Calculated properties

CsIn(SO4)2 (P-3, no. 147)
functional: r2SCAN shifted to the HSE06 gap
long-wavelength index of refraction: 1.59
electronic contribution to the dielectric constant: 2.52
optical constant n at 589 nm: 1.60
birefringence Δn at long wavelengths: 0.017
double refraction for 589 nm light: 0.018
Abbe number (ν_d): 71

Ho4IrIn (F-43m, no. 216)
functional: r2SCAN meta-GGA
average Bader volume per Ho atom: 21.6 Å³
average Bader volume per Ir atom: 33.9 Å³
average Bader volume per In atom: 34.3 Å³